Simulation summary

At the PBE level, neutral antisite Ga on the Al sublattice (site 2 of 3) in ordered Ga0.5Al0.5N in P3m1, No. 156 (48-atom host supercell, chemical potentials taken from the elemental phases) shows a formation energy of 1.87 eV.
According to MACE-MPA-0 (machine-learned potential), a neutral Ca vacancy in SrCaCu2O4 in P4/mmm (32-atom cell, from the pure elements) has a formation energy of 7.04 eV.